Computed values

monoclinic TiWGeSi₃ in C2 by AM05 => DOS within ~0.2 eV of EF 0.350 states/eV per atom
hexagonal aluminum boride AlB₂ in P6/mmm by DFT (PBEsol) => ρλ figure of merit for c-axis transport 6.727 10⁻¹⁶ Ω m²